Simulation summary

Crystal	Space group	Method	Result
Mg7In5	C2/m	r²SCAN	unscreened plasma energy of free electrons 6.34 eV; least unscreened plasma energy over polarisations 5.92 eV; lowest plasmon 11.35 eV; plasmonic quality −ε1/ε2 at 633 nm 2.1; sunlight absorbed by an opaque piece 13 %; daylight through a 10 nm film 16 %
YAu2Ge2	I4/mmm	r²SCAN	unscreened plasma energy of free electrons 5.05 eV; least unscreened plasma energy over polarisations 4.93 eV; lowest plasmon 14.81 eV; sunlight absorbed by an opaque piece 43 %; daylight through a 10 nm film 24 %; width of hyperbolic range 0.00 eV